Computed values

We ran DFT-r2SCAN on the point defect $\mathrm{Cu_{Hf}}$ in monoclinic HfO$_2$ [P2$_1$/c] (net spin 2 μB at charge -1 and 1 μB at charge -2, in a metastable form at charge -1) (remark: one vibration describes it poorly; from an extrapolated curve; such values missed their lab check) and found that its Huang–Rhys S of the final charge state -1 after a vertical transition at the geometry of charge state -2 is 45.

We ran DD-r2SCAN on the $\mathrm{Au_{Si}}$–$\mathrm{F_{i}}$ center in diamond cubic Si [Fd$\bar{3}$m] (net spin 2 μB at charge 0 and 1 μB at charge -1) (remark: it has rearranged away from the named sites; the spin is unsure; one vibration describes it poorly; such values missed their lab check) and found that its Huang–Rhys S of the final charge state 0 after a vertical transition at the geometry of charge state -1 is 22, its effective phonon frequency ħΩ for charge state 0 in the 0/-1 configuration coordinate diagram is 10 meV, its Huang–Rhys S of the final charge state -1 after a vertical transition at the geometry of charge state 0 is 20, its effective phonon frequency ħΩ for charge state -1 in the 0/-1 configuration coordinate diagram is 9 meV, its PL FWHM (0 K, electron capture, initial charge 0) is 0.05 eV and its emission linewidth at 0 K for hole capture by the -1 charge state is 0.06 eV.

When Re on Si's site in α-quartz SiO2 [P3221] (net spin 4 μB at charge -1 and 3 μB at charge -2, in a metastable form at charge -1) is calculated with DFT-r2SCAN (remark: a lower electronic state was found; one vibration describes it poorly; from an extrapolated curve; such values missed their lab check), the Huang–Rhys S of the final charge state -2 after a vertical transition at the geometry of charge state -1 is 59.

When the point defect $\mathrm{S_{O}}$ in InGaZnO$_4$ [P2/m] (with its cations ordered, on the O site with 2 Ga + 2 Zn neighbours at a mean 2.03 Å, net spin 0 μB at charge +2 and 1 μB at charge +1, in a metastable form at charge +2) is calculated with HISS (remark: one charge is never the lowest (negative U); a lower electronic state was found; one vibration describes it poorly; from an extrapolated curve; such values missed their lab check), the Huang–Rhys S of the final charge state +1 after a vertical transition at the geometry of charge state +2 is 140.

We ran DFT-r2SCAN on As on O's site in beta-Ga2O3 [C2/m] (on the O site with 3 Ga neighbours at a mean 1.91 Å, net spin 0 μB at charge +1 and 1 μB at charge 0, in a metastable form at charge +1) (remark: a lower electronic state was found; one charge is never the lowest (negative U); one vibration describes it poorly; from an extrapolated curve; such values missed their lab check) and found that its Huang–Rhys S of the final charge state 0 after a vertical transition at the geometry of charge state +1 is 48.

When the point defect $\mathrm{Rh_{i}}$ in hexagonal GaN (net spin 2 μB at charge +1 and 1 μB at charge 0) is calculated with DD-r2SCAN (remark: one vibration describes it poorly; such values missed their lab check), the Huang–Rhys S of the final charge state +1 after a vertical transition at the geometry of charge state 0 is 36, the effective phonon frequency ħΩ for charge state +1 in the +1/0 configuration coordinate diagram is 23 meV, the effective phonon frequency ħΩ for charge state 0 in the +1/0 configuration coordinate diagram is 20 meV and the emission linewidth at 0 K for hole capture by the 0 charge state is 0.30 eV.